First-principles data

Compound	Space group	Case	Functional	Ionisation energy [eV]
rhombohedral In₇S₁₀(11-20) surface	No. 155	terminated by 2 S over 2 In, from the bulk band edges	r2SCAN+rVV10	6.9
trigonal F₆MgMnZn(10-11) surface	No. 163	terminated by F over F and Mg, from the bulk band edges	HSE06	7.3